At the DFT (r2SCAN) level, an O atom (bonded to 1 In, 2 Ga and 1 Zn; 3.51 Å from the defect) at interstitial H (charge -1; as H on metal; nearest metals In at 1.8 Å, Ga at 2.5 Å, Zn at 2.7 Å, In at 3.0 Å and Ga at 3.1 Å) in amorphous In-Ga-Zn oxide (In:Ga:Zn = 3:2:1) (remark: such values missed their lab check; a learned potential made the glass; usually not the lowest form at this charge) shows a quadrupole coupling C_Q of ¹⁷O of -2.69 MHz and a field-gradient asymmetry η of 0.74.
At the HSE06 on r2SCAN geometries level, an O atom (bonded to 2 In and 1 Zn; to 4 In without the defect; 3.06 Å from the defect) at an O vacancy holding two H (charge 0; as two H on metals; the missing O was bonded to 4 In; nearest metals In at 1.7 Å, In at 2.4 Å, In at 2.4 Å, In at 2.8 Å and Zn at 3.7 Å) in amorphous In-Zn mixed oxide with a molar In-to-Zn ratio of 2:1 (remark: such values missed their lab check; a learned potential made the glass; includes a lasting rearrangement of the glass) shows a quadrupole coupling C_Q of ¹⁷O of 3.65 MHz.
At the LAK on r2SCAN geometries level, an O atom (bonded to 3 Ga; 2.46 Å from the defect) at an O vacancy with one H 3.0 Å away (charge +1; as H on metal; the missing O was bonded to 2 In and 2 Ga; the metals nearest to the vacant site are In at 2.2 Å, Ga at 2.4 Å, Ga at 2.4 Å, In at 2.8 Å and Ga at 3.4 Å) in amorphous In-Ga mixed oxide with a molar In-to-Ga ratio of 1:1 (remark: such values missed their lab check; a learned potential made the glass) shows a quadrupole coupling C_Q of ¹⁷O of 6.27 MHz.
At the DFT (r2SCAN) level, an O atom (bonded to 2 Ga and 2 Zn at 1.90 to 2.07 Å) in amorphous Ga-Zn mixed oxide with a molar Ga-to-Zn ratio of 5:1 (defect-free, melt-quenched sample 6) (remark: such values missed their lab check; a learned potential made the glass) shows a quadrupole coupling C_Q of ¹⁷O of 1.44 MHz and a field-gradient asymmetry η of 0.71.